With RPBE//r2SCAN+rVV10, we obtain for the reaction Si-H* + SiMe3Cl → Si-SiMe3* + HCl (ligand exchange on a hydrogen-ended surface) on Si(100)-(2×1), with one H on each dimer atom (1.18 nm² cell) (remark: not checked against measurements) a precursor-state adsorption energy before reaction (negative = bound) of 0.29 eV, an overall reaction energy, from separated reactants to separated products of 1.19 eV, a reaction energy from separated reactants to adsorbed products, before desorption of 1.76 eV and an energy of desorption of the gaseous product of -0.57 eV.
With rev-vdW-DF2//r2SCAN+rVV10, we obtain for the etch step (*O)SiF3 + H2O(g) → *OH + SiF3(OH)(g) (H2O breaking the last Si-O back bond) on α-cristobalite SiO2(101) surface with 4.9 single silanols/nm² (simulation box with 1.63 nm² in-plane area) (remark: not checked against measurements) an adsorption energy of the pre-reaction complex (negative if exothermic) of -0.53 eV, an energy of the separated products relative to the separated reactants of 0.30 eV, a reaction energy from separated reactants to adsorbed products of -0.35 eV and a desorption energy E_des of the volatile product of 0.65 eV.
Calculations on the ligand transfer F* + Hhfac → hfac* + HF, which hands hfac to a top Hf atom (originally bonded to 5 F and 1 O) on amorphous HfO2 film surface carrying 6.7 fluorine atoms per nm² (periodic surface cell, 1.19 nm² in area) with RPBE//r2SCAN+rVV10 (remark: not checked against measurements; one patch of a glass that a learned potential made; the surface is metastable, as it has a lower form) yield an adsorption energy of the unreacted molecule (negative = exothermic) of 0.34 eV, a net reaction energy including product desorption, relative to the separated reactants of 0.20 eV, a reaction energy from the separated reactants to the adsorbed products, before desorption of 0.79 eV, a ΔE_des of the gaseous product of -0.59 eV and a ΔE_r between separated reactants and separated products, surface in its lowest-lying structure found of 0.89 eV.
Calculations on the reaction NH3(g) + H* → NH2* + H2(g) (exchange with a surface group; the molecule's H atom bonds to the surface group's H atom, and the rest of the molecule stays on the surface) at a surface Ga atom on H-covered GaN(0001) (H on three top atoms in four, 1.05 nm² cell) with ωB97M-V//r2SCAN+rVV10 (remark: not checked against measurements) yield a precursor-state adsorption energy before reaction (negative = bound) of -2.02 eV, an overall reaction energy, from separated reactants to separated products of -0.40 eV, a reaction energy from separated reactants to adsorbed products, before desorption of -0.65 eV and an energy of desorption of the gaseous product of 0.24 eV.
Calculations on the etch step (*N)2(*NH)Si(NH2) + HF(g) → (*N)2(*NH)SiF + NH3(g) (HF replacing NH2, with a neighbouring group of the surface as the proton's relay) on amorphous Si3N4 with 4.3 NH2 and 4.3 NH per nm² (at the Si that starts bonded to N at 1.71, N at 1.71, N at 1.81 and N at 1.85 Å, whose 1.71 Å bond breaks, 1.16 nm² cell) with RPBE//r2SCAN+rVV10 (remark: not checked against measurements; one patch of a glass that a learned potential made; one site of one small amorphous model; the surface is metastable, as it has a lower form) yield an adsorption energy of the pre-reaction complex (negative if exothermic) of -0.26 eV.
With rev-vdW-DF2//r2SCAN+rVV10, we obtain for the reaction Hf(NMe2)4 → Hf(NMe2)3* + NMe2* (dissociative adsorption) on clean β-Ga2O3(010) (slab model with a 1.37 nm² lateral cell) (remark: not checked against measurements) a precursor-state adsorption energy before reaction (negative = bound) of -4.32 eV, an energy of the product relative to the separated reactants of -5.81 eV and an energy of the product at the best site found, relative to the separated reactants of -5.97 eV.
Calculations on the ligand transfer O* + SO2Cl2 → O-SO2Cl* + Cl*, which hands Cl to a top Ti atom (originally bonded to 5 O) on bare rutile TiO2(110) (1.15 nm² cell) with ωB97M-V//r2SCAN+rVV10 (remark: not checked against measurements; sensitive to the slab's thickness) yield an adsorption energy of the unreacted molecule (negative = exothermic) of -1.10 eV and an E(product) − E(separated reactants) of -2.53 eV.
With rev-vdW-DF2//r2SCAN+rVV10, we obtain for the reaction Si3H8(g) → Si2H5* + SiH3* (dissociative adsorption) at two bonded surface atoms (bare Ge and bare Ge) on otherwise hydrogen-terminated Ge(110) surface (slab model with a 1.36 nm² lateral cell) (remark: not checked against measurements) a precursor-state adsorption energy before reaction (negative = bound) of -0.48 eV and an energy of the product relative to the separated reactants of -1.57 eV.
Calculations on the ligand transfer F* + SiHCl(CH3)2 → Cl* + SiHF(CH3)2, which hands Cl to the added Al atom (originally bonded to 5 F) on α-AlF3(01-12) with one added AlF3 unit (1.92 nm² cell) with HSE06-D3(BJ)//r2SCAN+rVV10 (remark: not checked against measurements) yield an adsorption energy of the unreacted molecule (negative = exothermic) of -1.07 eV, a net reaction energy including product desorption, relative to the separated reactants of 0.15 eV, a reaction energy from the separated reactants to the adsorbed products, before desorption of -0.05 eV, a ΔE_des of the gaseous product of 0.20 eV and a ΔE_r between separated reactants and separated products, surface in its lowest-lying structure found of -0.07 eV.
With ωB97M-V//r2SCAN+rVV10, we obtain for the reaction GeH2(g) + Cl* → GeH2Cl* (insertion in a surface bond) at a surface Ge atom next to Si on Si(001)-(2×1)-Cl surface (slab model with a 2.36 nm² lateral cell) (remark: not checked against measurements) a precursor-state adsorption energy before reaction (negative = bound) of -0.48 eV and an energy of the product relative to the separated reactants of -2.08 eV.
Calculations on the etch step (*C)3SiF + HF(g) → (*C)2SiF2 + *CH (HF breaking the Si-C back bond) on fluorine-terminated 4H-SiC(0001) with one Si-F bond per top-layer Si atom (simulation box with 0.98 nm² in-plane area) with r2SCAN+rVV10 (remark: not checked against measurements; on the hexagonally stacked one of this polytype's two terraces) yield an adsorption energy of the pre-reaction complex (negative if exothermic) of -0.10 eV and an E(product) − E(separated reactants) of 1.08 eV.
With rev-vdW-DF2//r2SCAN+rVV10, we obtain for the etch step CHF3(g) → CHF2 (on 1 S) + F (on 2 Mo) (CHF3 breaking its C-F bond) on monolayer MoS2, with one top S in 16 missing (periodic surface cell, 1.40 nm² in area) (remark: not checked against measurements) an adsorption energy of the unreacted molecule (negative = exothermic) of -0.19 eV and an E(product) − E(separated reactants) of 1.18 eV.
Calculations on the reaction SiH2Cl2(g) → SiHCl2* + H* (dissociative adsorption) at the two atoms of one dimer (bare Si and bare Si) on clean silicon (001) 2×1 surface with one gallium atom just beneath the site (slab model with a 2.36 nm² lateral cell) with rev-vdW-DF2//r2SCAN+rVV10 (remark: not checked against measurements) yield a precursor-state adsorption energy before reaction (negative = bound) of -0.32 eV and an energy of the product relative to the separated reactants of -2.23 eV.